First-principles data

compound & case & method & remark & surface-normal component of the infrared intensity per cell [km/mol] \\
\hline
α-cristobalite SiO2(101) with 4.9 single silanols per nm² & band of the Si-O stretch of O bonded to Hf and Si (mixed with the Hf-O stretch of O bonded to Hf and Si; one mode per cell) at the reacting site before the step O-HfBr3* + H2S → O-HfBr2(SH)* + HBr (earlier: HfBr4 binds at O-H and loses Br as HBr), 1.6 nm² cell & rev-vdW-DF2 & not checked against measurements & 350 \\